Calculated properties

hcp Ti by PET-OMAD-S (machine-learned potential) -> E − E_bcc -104.9 meV atom⁻¹
hcp Ta by MACE-MPA-0 (machine-learned potential) -> E − E_bcc 274.3 meV atom⁻¹
K [Fm-3m, No. 225] by TPSS (remark: doubtful: it includes the strain energy of another functional's geometry) -> E − E_bcc 1.66 meV atom⁻¹